DFT results

| compound | space group | case | functional | remark | result |
|---|---|---|---|---|---|
| monoclinic Sn₂NbZrTe₈ | Pm | - | r2SCAN+D3(BJ) | - | mean first-shell distance at the Te site 2.911 angstrom |
| Ta2Co2Al | P4/mbm | +1.5% biaxial strain in the (001) plane | LDA | doubtful: the k-mesh, or the interpolation on it, may be too coarse | DOS within ~0.2 eV of EF 0.628 states/eV per atom |
| Ta4MoIr3 | I4/mmm | - | MVS | - | DOS within ~0.2 eV of EF 0.844 states/eV per atom |
| monoclinic C₂H₈AtN | C2/m | - | PET-MAD-S 1.6+D3(BJ) (machine-learned potential) | doubtful: it relaxed to a cell whose proportions differ from the given one's by over 8% | bulk modulus K 9 GPa |
| trigonal Pd₂ZrBaSb₂ | P3̄m1 | - | WC | doubtful: it includes the strain energy of another functional's geometry | E_form -0.9 eV/atom |
| cubic CaNaAs | F4̄3m | in the unit cell of NaCaP | PBEsol+D3 | doubtful | orientationally averaged effective hole mass (harmonic average) 2.938 m0 |
| tetragonal Sn₂AgLiTe₂F₂ | P4̄m2 | - | HSE06 | - | mean atomic volume 22 Å^3/atom |
| monoclinic AlWS₄ | C2/m | - | r2SCAN | - | E_form -0.8 eV/atom |
| triclinic CrCa₂P₃ | P1̄ | - | HSE06 | - | E_form -0.6 eV/atom |
| orthorhombic Al₂TiO₅ (aluminum titanate) | Pnnm | pressurized to 5 GPa | MACE-MPA-0 (machine-learned potential) | - | mean atomic volume 12 Å^3/atom |
| tetragonal InCuPd₂ | P4/mmm | - | LDA | - | mean atomic volume 14 Å^3/atom |
| FeNi8Au2 | C2/m | - | MACE-MPA-0 (machine-learned potential) | - | wavenumber of the lowest-lying optical phonon at the Brillouin zone centre (negative if imaginary) 82.92 1/cm |
| rhombohedral SnRaF₆ | R3̄ | - | r2SCAN | - | E_form -3.4 eV/atom |
| triclinic C₉H₆FeO₈ | P1̄ | - | r2SCAN+D3(BJ) | - | computed E_gap 2.5 eV |
| monoclinic Y₃ScGeBiSe₂ | Pm | - | PBEsol | - | mean atomic volume 25 Å^3/atom |
| tetragonal Ir₅Ag₂ | I4/mmm | - | PBEsol | - | bulk modulus K 259 GPa |
| orthorhombic Al₄CuIrBa₂ | Amm2 | (100)-plane biaxial strain: +1.2% | PET-OMat-S (machine-learned potential) | - | mean atomic volume 24 Å^3/atom |
| tetragonal MnSc₂Mg₂ | I4/mmm | - | PBEsol | - | bulk modulus K 59 GPa |
| trigonal ReNbS₃Se | P3m1 | - | r2SCAN+rVV10 | - | density 6.544 g/cm3; average nearest-neighbor distance ⟨dNN⟩ 2.456 angstrom; unit-cell edge length a 3.370 angstrom; length of lattice vector c 11.72 angstrom; mean bond length between the Re site and its 6 nearest neighbours 2.405 angstrom |
| CuIn2Bi | R3m | - | PBEsol | - | mean atomic volume 24 Å^3/atom |
| monoclinic Mn₂TaS₆ | C2/m | ferromagnetic configuration | rev-vdW-DF2 | - | DOS within ~0.4 eV of EF 0.422 states/eV per atom; spin polarization ratio near the Fermi energy -56.57 %; maximum local spin moment 2.507 μ_B |
| tetragonal CoNbSe₂ | P4̄m2 | (001)-plane biaxial strain: +2.4% | r2SCAN+rVV10 | - | mean atomic volume 22 Å^3/atom |
| tetragonal AuPd₅Sb | P4/mmm | - | PET-MAD-S 1.6 (machine-learned potential) | - | mean atomic volume 17 Å^3/atom |
| monoclinic Al₂Ga₄N₅P | Cm | pressurized to 4 GPa | r2SCAN | - | onset energy of strong light absorption (abs. coeff. 10/μm) 3.854 eV; spectral reflectance at 589 nm 19.68 %; RI at 589 nm 2.594; extinction coefficient at 589 nm 0.031; RI at 193 nm 2.860; extinction coefficient at 193 nm 1.486 |